H-transfer step from adsorbed CH3C(CH)OH to the Ir(211) surface, CH3C(CH)OH* → CH3C(C)OH* + H*
functional: r2SCAN+rVV10//rev-vdW-DF2
remark: the same calculation in rev-vdW-DF2 missed its lab check
transition-state energy relative to the adsorbed reactant: 0.68 eV

the reaction CNH* → NH* + C* on Si-terminated C54-TiSi2(111)
functional: rev-vdW-DF2
remark: this method missed its lab check; the surface itself rearranges
transition-state energy relative to the adsorbed reactant: 0.62 eV